At the DD-PBE0 on HSE06 geometries level, an aluminum substitutional on hafnium next to a scandium substitutional on hafnium in ordered Hf0.5Zr0.5O2 (Pc) (polar orthorhombic phase, Hf and Zr in alternate (001) planes, charge -1, spin 1/2, about C1 symmetry, nucleus: Sc with 7 O at 2.04 to 2.58 Å, part of the defect, 2.58 Å from the atom with the most spin) (remark: this charge is never the stable one) shows a net spin on the atom (in its Voronoi cell) of -0.002 electrons.